First-principles data

PBEsol + non-self-consistent spin-orbit coupling on rescaled r²SCAN geometries run on trigonal Al3Pt2 in P-3m1, no. 164, free-standing 0.62 nm diameter [0001] nanowire, wire stoichiometry Al6Pt4, 10 atoms in the 1D unit cell, temperature 300 K, axial current flow (remark: not checked against measurements) finished: G_ball (ΔE_F = -0.2 eV) = 2.34 G₀, G_ball (ΔE_F = -0.1 eV) = 1.02 G₀, G_ball (ΔE_F = +0.1 eV) = 0.718 G₀, G_ball (ΔE_F = +0.2 eV) = 1.11 G₀
RPBE on rescaled r²SCAN geometries run on hexagonal tantalum disilicide in P6_222, no. 180, free-standing 0.47 nm diameter [0001] nanowire, wire stoichiometry Ta3Si5, 8 atoms in the 1D unit cell, temperature 300 K, axial current flow (remark: not checked against measurements; very sensitive to the Fermi level) finished: ballistic conductance G_b = 1.91 G₀, ballistic conductance per unit cross-sectional area = 0.823 ×10¹⁵ S/m², bulk-normalized ballistic conductance per area = 2.47, conductivity relative to bulk at the same constant relaxation time = 1.63
PBEsol on rescaled r²SCAN geometries run on Ta2Si in I4/mcm, free-standing 0.45 nm diameter [100] nanowire, 6 atoms per repeat, as Ta4Si2, 300 K, current along the wire (remark: not checked against measurements) finished: ballistic conductance G_b = 2.14 G₀, ballistic conductance per unit cross-sectional area = 1.07 ×10¹⁵ S/m², bulk-normalized ballistic conductance per area = 2.71, conductivity relative to bulk at the same constant relaxation time = 3.01
DFT (r2SCAN) run on AuAl2 in Fm-3m, free-standing 0.47 nm diameter [110] nanowire, 4 atoms per repeat, as Al3Au, 300 K, current along the wire (remark: not checked against measurements; partly reconstructed from the ideal cut) finished: ballistic conductance G_b = 2.99 G₀, ballistic conductance per unit cross-sectional area = 1.36 ×10¹⁵ S/m², bulk-normalized ballistic conductance per area = 1.91, conductivity relative to bulk at the same constant relaxation time = 1.79
PBEsol on rescaled r²SCAN geometries run on orthorhombic palladium monosilicide in Pnma, no. 62, free-standing 1.36 nm diameter [010] nanowire, wire stoichiometry Pd17Si17, 34 atoms in the 1D unit cell, temperature 300 K, axial current flow (remark: not checked against measurements) finished: G_ball (ΔE_F = -0.2 eV) = 7.98 G₀, G_ball (ΔE_F = -0.1 eV) = 7.77 G₀, G_ball (ΔE_F = +0.1 eV) = 6.78 G₀, G_ball (ΔE_F = +0.2 eV) = 7.29 G₀
PBEsol on rescaled r²SCAN geometries run on cubic Al2Sc in Fd-3m, no. 227, free-standing 0.95 nm diameter [110] nanowire, wire stoichiometry Al14Sc7, 21 atoms in the 1D unit cell, temperature 300 K, axial current flow (remark: not checked against measurements; the density wasn't fully converged) finished: G_ball (ΔE_F = -0.2 eV) = 3.30 G₀, G_ball (ΔE_F = -0.1 eV) = 3.14 G₀, G_ball (ΔE_F = +0.1 eV) = 2.91 G₀, G_ball (ΔE_F = +0.2 eV) = 2.52 G₀
RPBE on rescaled r²SCAN geometries run on Ru2Al3 in I4/mmm, free-standing 0.44 nm diameter [110] nanowire, 5 atoms per repeat, as Al3Ru2, 300 K, current along the wire (remark: not checked against measurements; functionals differ widely on its moments; its moments gain little, and may vanish with more k-points) finished: ballistic conductance G_b = 1.40 G₀, ballistic conductance per unit cross-sectional area = 0.679 ×10¹⁵ S/m², bulk-normalized ballistic conductance per area = 1.35, conductivity relative to bulk at the same constant relaxation time = 0.727, majority-spin fraction of the ballistic conductance = 40 %
RPBE on rescaled r²SCAN geometries run on Ni2Al3 in P-3m1, free-standing 0.61 nm diameter [10-10] nanowire, 15 atoms per repeat, as Al9Ni6, 300 K, current along the wire (remark: not checked against measurements; very sensitive to the Fermi level) finished: ballistic conductance G_b = 2.17 G₀, ballistic conductance per unit cross-sectional area = 0.556 ×10¹⁵ S/m², bulk-normalized ballistic conductance per area = 0.951, conductivity relative to bulk at the same constant relaxation time = 0.782
DFT (r2SCAN) run on orthorhombic platinum silicide in Pnma, no. 62, free-standing 1.35 nm diameter [010] nanowire, wire stoichiometry Pt17Si17, 34 atoms in the 1D unit cell, temperature 300 K, axial current flow (remark: not checked against measurements) finished: ballistic conductance G_b = 8.98 G₀, ballistic conductance per unit cross-sectional area = 0.490 ×10¹⁵ S/m², bulk-normalized ballistic conductance per area = 1.14, conductivity relative to bulk at the same constant relaxation time = 0.738